Simulation summary

K2NpPuN4 (space group P2/m) | r2SCAN | E$_{form}$ -1.0 eV per atom
Mg3BiSb (space group P21/m) | r2SCAN+rVV10 | E$_{form}$ -0.4 eV per atom
CoHfC (space group P$\bar{6}$2m, hexagonal) | r2SCAN | E$_{form}$ -0.4 eV per atom
Mn$_{2}$K$_{3}$O$_{8}$ (space group C2/m, monoclinic) | r2SCAN+U | E$_{form}$ -1.6 eV per atom
Mo$_{4}$O$_{11}$ (space group Cc, monoclinic) | r2SCAN+U | E$_{form}$ -1.9 eV per atom [lab value: Mo4O11 (mP60, P21/c): formation enthalpy -2834 kJ/mol (single crystal, 298.15 K, derived from peritectic phase equilibrium)]
AlMn$_{8}$Nb$_{2}$Ta (space group P3m1, trigonal) | r2SCAN | E$_{form}$ -0.1 eV per atom
CdCe$_{2}$N$_{2}$Se$_{2}$ (space group P4$_{2}$/nmc, tetragonal) | r2SCAN | E$_{form}$ -1.6 eV per atom
CaInP (space group P4/nmm) | r2SCAN+rVV10 | E$_{form}$ -0.9 eV per atom
ordered AlSI$_{0.5}$Br$_{0.5}$ (space group Cm, monoclinic) | r2SCAN+rVV10 | E$_{form}$ -1.1 eV per atom
AlLaCa$_{2}$N (space group P4/mmm, tetragonal) | r2SCAN | E$_{form}$ -0.7 eV per atom
C$_{5}$H$_{11}$Cl$_{3}$GaN (space group P$\bar{1}$, triclinic) | r2SCAN+rVV10 | E$_{form}$ -0.5 eV per atom
In$_{2}$MnGeO$_{6}$ (space group R3, rhombohedral) | r2SCAN+U | E$_{form}$ -1.9 eV per atom
FrGdMo2O8 (space group P-3m1) | r2SCAN+U | E$_{form}$ -2.5 eV per atom
terbium gallium garnet (Ga$_{5}$Tb$_{3}$O$_{12}$) | r2SCAN | E$_{form}$ -2.8 eV per atom
GdPd2Al3 (space group P6/mmm) | r2SCAN | E$_{form}$ -0.9 eV per atom
Mn$_{2}$Na$_{3}$O$_{6}$ (space group C2, monoclinic) | r2SCAN+U | E$_{form}$ -1.8 eV per atom
HfCu$_{2}$Se$_{3}$ (space group P2$_{1}$/m, monoclinic) | r2SCAN+rVV10 | E$_{form}$ -0.8 eV per atom
Ag$_{2}$SrAs$_{2}$ (space group I4/mmm, tetragonal) | r2SCAN | E$_{form}$ -0.5 eV per atom
LiV4O10 (space group P1) | r2SCAN+U | E$_{form}$ -2.3 eV per atom
Mg2Rh5P3 (space group Cmc21) | r2SCAN | E$_{form}$ -0.8 eV per atom
Sc2ZrCu (space group P4/mmm) | r2SCAN | E$_{form}$ -0.1 eV per atom
Ag$_{3}$F (space group P2$_{1}$/m, monoclinic) | r2SCAN | E$_{form}$ -0.6 eV per atom
TiPd5Au6 (space group Cmmm) | r2SCAN | E$_{form}$ -0.2 eV per atom
TiAl$_{2}$I$_{6}$Br$_{2}$ (space group C2/m, monoclinic) | r2SCAN+U+rVV10 | E$_{form}$ -0.9 eV per atom
RbRhAs2O7 (space group P-1) | r2SCAN | E$_{form}$ -1.4 eV per atom
HfZr4Co5 (space group P4/mmm) | r2SCAN | E$_{form}$ -0.3 eV per atom
FeZr$_{4}$Si (space group P4/mcc, tetragonal) | r2SCAN | E$_{form}$ -0.4 eV per atom
Bi$_{2}$CdSr (space group I4/mmm, tetragonal) | r2SCAN+rVV10 | E$_{form}$ -0.6 eV per atom
Zr5Ge3P (space group P63/mcm) | r2SCAN | E$_{form}$ -1.1 eV per atom
CoLi$_{2}$GeO$_{4}$ (space group Pc, monoclinic) | r2SCAN+U | E$_{form}$ -2.0 eV per atom
ThAs$_{8}$O$_{18}$ (space group C2/c, monoclinic) | r2SCAN | E$_{form}$ -1.6 eV per atom
Zr2PtGe2 (space group C2/m) | r2SCAN | E$_{form}$ -0.9 eV per atom